DFT results

LaBiOTe2 (P4/nmm) / r²SCAN+rVV10 / distance to the convex hull 66 meV atom⁻¹ / E_coh per atom 4.66 eV/atom / crystallographic density Dx 7.08 g cm⁻³ / energy of formation including the spin-orbit interaction -1.705 eV/atom
Y2Rh3CuGe4 (P-4m2) / DFT (r2SCAN) / interband ε2 at 0.5 eV 90 / interband ε2 at 0.75 eV 62 / interband ε2 at 1 eV 34 / interband ε2 at 1.25 eV 24 / interband ε2 at 1.5 eV 16 / interband ε2 at 2 eV 9.3
HfCoPdGa (No. 216) / DFT (r2SCAN) / ΔEf -0.56 eV/atom
InRuSbO₆ (No. 102) / DFT (r2SCAN) / K0 216 GPa